DFT results

sudovikovite (platinum diselenide), O_i^× center, supercell size: 27 atoms, chemical potential limit: Se-rich | r²SCAN+D3(BJ)-ATM | formation energy -0.11 eV
PdP2S6 (space group C2), atomically thin sheet, thickness 1 layer | rVV10 | effective mass of electrons 0.85 m_0
ScMo2Al3In (space group Fmm2) | DFT-r2SCAN | mean nearest-neighbour (NN) distance of indium for a coordination number of 9 2.828 Å
Nb2Sn3S7Se3 (space group Cm) | r²SCAN+D3(BJ) | mean interlayer spacing ⟨d⟩ 5.996 Å